DFT-LDA gives HfPtSe4 (space group C2/m) (-0.8% biaxial strain in the (100) plane) a density of states within about 0.2 eV of the Fermi level of 0.200 states/eV per atom, an energy relative to the unstrained cell of 1.023 meV/atom and a mean in-plane stress, positive in tension of -0.874 GPa.
r²SCAN predicts that CuAu-ordered Ga<sub>0.5</sub>In<sub>0.5</sub>Sb (remark: without LO-TO splitting) has a highest zone-center phonon frequency of 200 cm-1.